Computed values

amorphous Zr43Hf29Ta28 oxide
functional: r2SCAN+rVV10
remark: a learned potential made the glass
mass per unit volume: 7.366 g/cc
modulus of elasticity: 129.522 GPa
mean coordination of the cations: 6.346
bond length averaged over all bonds: 2.090 Å
energy of formation: -3.476 eV/atom

amorphous As30Ge19S36.2Se14.8
functional: a learned potential
density (d): 3.469 g/cc
atomic density (N): 35.072 atoms/nm³
mean coordination number ⟨r⟩: 2.686